Simulation summary

Formula & System & Method & Nearest-neighbor Ag-Mo distance (shortest) [angstrom] & Bader charge on the silver solute [e] & GB expansion along the plane normal, referenced to the clean GB [angstrom] \\
\hline
Ag at the Σ3 (111)[1-10] symmetric tilt grain boundary in bcc Mo & substituting for Mo, 5.82 solute atoms per nm² & DFT (r2SCAN) & 2.90 & -0.58 & 0.08 \\